With r2SCAN, we obtain for CaAc2IrO6 (P21/c) an Ir spin moment magnitude (with SOC) of 0.09 μB and a net spin moment with SOC of 0.16 μB per formula unit.
Calculations on PuBr$_{2}$Cl$_{3}$ (Cm) with r2SCAN+rVV10 yield a Pu spin moment magnitude (with SOC) of 3.13 μB and a Br spin moment magnitude (with SOC) of 0.12 μB.